* Ta3Nb3Pt2 intermetallic (R32), (10-10) slab, slab thickness = 8.4 Å: HSE06 average DOS within approximately ±0.2 eV of the Fermi level 0.726 states/eV per atom
* magnesium yttrium selenide (MgY2Se3) (I4/mmm), (100) slab, slab thickness = 7.9 Å: mBEEF average DOS within approximately ±0.2 eV of the Fermi level 0.432 states/eV per atom
* Ni6Ge2Si(10-10) (P-62m), slab thickness = 22.2 Å: optPBE-vdW average DOS within approximately ±0.2 eV of the Fermi level 0.423 states/eV per atom
* yttrium zirconium arsenide (YZrAs) (P4/nmm), (100) slab, slab thickness = 4.1 Å: r2SCAN average DOS within approximately ±0.2 eV of the Fermi level 1.662 states/eV per atom
* CaScPt2Ga2 intermetallic (P-3m1): PBEsol average DOS within approximately ±0.2 eV of the Fermi level 0.567 states/eV per atom, G_Hill 33.36 GPa, isotropic Young's modulus in the Voigt–Reuss–Hill (VRH) scheme 88.47 GPa, C11 190.3 GPa, C12 109.3 GPa, C13 52.69 GPa
* Lu2Ni2In intermetallic (P4/mbm), (100) slab, slab thickness = 7.2 Å: optPBE-vdW (remark: doubtful) average DOS within approximately ±0.2 eV of the Fermi level 0.762 states/eV per atom
* zirconium manganese phosphide (ZrMnP) (Pnma), (010) slab, slab thickness = 5.4 Å: HSE06 average DOS within approximately ±0.2 eV of the Fermi level 0.399 states/eV per atom, spin polarization around the Fermi energy 24.99 %, largest atomic spin magnetic moment 3.829 μB
* DyPd2Sn (Fm-3m): r2SCAN average DOS within approximately ±0.2 eV of the Fermi level 2.171 states/eV per atom, average Fermi velocity 1.319 10⁵ m/s, spin polarization around the Fermi energy -78.14 %, largest atomic spin magnetic moment 4.844 μB [experiment: ordered moment = 6.7 μB (L2_1 (Heusler), for Dy)]
* In2GaP2As (P-3m1), (11-20) surface, 9.5 Å film: HSE06 average DOS within approximately ±0.2 eV of the Fermi level 0.228 states/eV per atom
* InBi intermetallic, (010) film, ~8 Å thick, indexed on the ordered crystal's axes: r2SCAN (remark: doubtful) average DOS within approximately ±0.2 eV of the Fermi level 0.530 states/eV per atom
* TaCu2Al (P4mm): LDA average DOS within approximately ±0.2 eV of the Fermi level 0.363 states/eV per atom, average Fermi velocity 5.916 10⁵ m/s
* V(001) (Pm-3n), slab thickness = 4.1 Å: MS-PBEl average DOS within approximately ±0.2 eV of the Fermi level 1.794 states/eV per atom
* Ca2ZnGa6 intermetallic (C2/m), (110) slab, slab thickness = 20.1 Å: PBEsol average DOS within approximately ±0.2 eV of the Fermi level 0.361 states/eV per atom
* hafnium cobalt silicide (HfCoSi) (P4/nmm), (100) slab, slab thickness = 9.2 Å: HSE06 average DOS within approximately ±0.2 eV of the Fermi level 0.329 states/eV per atom
* RhAg8 intermetallic (I4/mmm), (001) slab, slab thickness = 4.1 Å: HSE06 (remark: doubtful) average DOS within approximately ±0.2 eV of the Fermi level 0.377 states/eV per atom
* Ir3Pt (I4/mmm), (100) surface, 3.8 Å film: HSE06 average DOS within approximately ±0.2 eV of the Fermi level 0.986 states/eV per atom
* Ni5GeAs2, (001) film, roughly 11 angstroms thick, using the ordered phase's crystallographic axes, outermost arsenic atoms replaced by phosphorus: HSE12s+SOC average DOS within approximately ±0.2 eV of the Fermi level 0.358 states/eV per atom
* TiNiCu2 intermetallic, (010) film, ~8 Å thick, indexed on the ordered crystal's axes: mBEEF average DOS within approximately ±0.2 eV of the Fermi level 0.694 states/eV per atom
* AgCu3 intermetallic (Imma), (001) slab, slab thickness = 14.7 Å: mBEEF (remark: doubtful) average DOS within approximately ±0.2 eV of the Fermi level 0.287 states/eV per atom
* TiCoAl intermetallic (P-62m), (10-10) slab, slab thickness = 19.9 Å: r2SCAN (remark: doubtful: the cells may differ in a second way, such as a distortion that only some of them made, so their differences needn't come from the stated change) average DOS within approximately ±0.2 eV of the Fermi level 0.464 states/eV per atom, spin polarization around the Fermi energy 22.52 %, largest atomic spin magnetic moment 1.072 μB
* strontium lanthanum oxide (SrLaO4) (Cm), (010) slab, slab thickness = 10.1 Å: PBEsol average DOS within approximately ±0.2 eV of the Fermi level 1.121 states/eV per atom
* V4Cr3 intermetallic (Cm), (010) slab, slab thickness = 4.3 Å: BLYP average DOS within approximately ±0.2 eV of the Fermi level 1.261 states/eV per atom
* cobalt boride (CoB) (Pnma): PBEsol average DOS within approximately ±0.2 eV of the Fermi level 0.194 states/eV per atom
* WRu2Al (P4/mmm), (110) surface, 4.2 Å film: vdW-DF2 average DOS within approximately ±0.2 eV of the Fermi level 0.662 states/eV per atom